| formula | symmetry | functional | density of states within about 0.2 eV of the Fermi level [states/eV per atom] | mean Fermi velocity [10⁵ m/s] |
|---|---|---|---|---|
| LuIn2 | P6/mmm | LDA | 0.410 | 6.146 |